gas-phase dissociation SiCl3(hfac)⁺ → SiCl3 + hfac⁺ (rearranged), hfac: hexafluoroacetylacetonato
functional: ωB97M-V//ωB97X-D3(BJ)
remark: not checked against measurements
reaction energy for dissociation at 0 K: 4.17 eV

gas-phase dissociation Fe(chd)(CO)3⁺ → Fe(CO)3 + chd⁺, chd: 1,3-cyclohexadiene
functional: ωB97M-V//ωB97X-D3(BJ)
remark: not checked against measurements; the double hybrid and the other functionals disagree
reaction energy for dissociation at 0 K: 3.20 eV

the gas-phase dissociation Pt(CO)2(py)⁻ (in loosely held pieces) → Pt(CO)(py)⁻ + CO, py: pyridine
functional: ωB97M-V//ωB97X-D3(BJ)
remark: not checked against measurements
reaction energy for dissociation at 0 K: 0.47 eV

gas-phase dissociation Pt(CO)3(PMe3)⁺ → Pt(CO)2(PMe3) + CO⁺
functional: ωB97M-V//ωB97X-D3(BJ)
remark: not checked against measurements
reaction energy for dissociation at 0 K: 7.84 eV

gas-phase dissociation Se(NHMe)(NEtMe)⁻ (in loosely held pieces) → Se(NHMe)⁻ + NEtMe
functional: ωB97M-V//ωB97X-D3(BJ)
remark: not checked against measurements; the ion is at best metastable
reaction energy for dissociation at 0 K: 0.34 eV

gas-phase dissociation HfCp(NMe2)2⁺ → HfCp(NMe2) + NMe2⁺ (rearranged)
functional: ωB97M-V//ωB97X-D3(BJ)
remark: not checked against measurements; spin-contaminated
reaction energy for dissociation at 0 K: 4.41 eV

gas-phase dissociation NbCl5(NHMe2)⁺ (in loosely held pieces) → NbCl5 + HNMe2⁺
functional: ωB97M-V//ωB97X-D3(BJ)
remark: not checked against measurements
reaction energy for dissociation at 0 K: 0.56 eV

gas-phase dissociation MgCl(SMe)⁺ → MgCl + SMe⁺ (rearranged)
functional: ωB97M-V//ωB97X-D3(BJ)
remark: not checked against measurements
reaction energy for dissociation at 0 K: 2.28 eV

gas-phase dissociation SeMe(NEt2)⁻ (in loosely held pieces) → Se(NEt2)⁻ + CH3
functional: ωB97M-V//ωB97X-D3(BJ)
remark: not checked against measurements
reaction energy for dissociation at 0 K: 0.89 eV

gas-phase dissociation Ru(CO)(tBu-dad)⁻ → Ru(CO)⁻ + tBu-dad, tBu-dad: 1,4-di-tert-butyl-1,4-diazabutadiene
functional: ωB97M-V//ωB97X-D3(BJ)
remark: not checked against measurements
reaction energy for dissociation at 0 K: 2.49 eV

gas-phase dissociation Mo(CO)4(py)⁺ → Mo(CO)3(py)⁺ + CO, py: pyridine
functional: ωB97M-V//ωB97X-D3(BJ)
remark: not checked against measurements; far from the other functionals
reaction energy for dissociation at 0 K: 1.26 eV

gas-phase dissociation Sc(OH)(OiPr)2⁻ → Sc(OH)(OiPr) + OiPr⁻
functional: ωB97M-V//ωB97X-D3(BJ)
remark: not checked against measurements
reaction energy for dissociation at 0 K: 3.43 eV